| Compound | Symmetry | Case | Method | Result | measured |
|---|---|---|---|---|---|
| tetragonal Au5Ag4 | I4/mmm, #139 | neutral V_Ag, calculated in a cell of 27 atoms | TM | density of states within about 0.4 eV of the Fermi level 0.260 states/eV per atom | - |
| chalcopyrite ZnGeP2 | I-42d, #122 | - | PBEsol | calculated widest gap near the Fermi level 1.066 eV; calculated gap between filled and empty levels 1.066 eV | band gap 2.2 eV |
| orthorhombic ordered Fr2PdSb0.75As0.25 | Imm2, #44 | - | r2SCAN | density of states within about 0.4 eV of the Fermi level 0.608 states/eV per atom; energy of mixing from Fr2PdAs and Fr2PdSb in the Amm2 structure 6.774 meV/atom | - |
| monoclinic Ag2SiTe3 | P2_1/c, #14 | - | HSE06 | calculated smallest direct gap 1.348 eV | - |